Computed values

Q: What does DFT-LDA give for trigonal S₂Se₂SnZr (space group P3m1)?
A: The hole mass (harmonic mean over directions) is 0.296 m_e.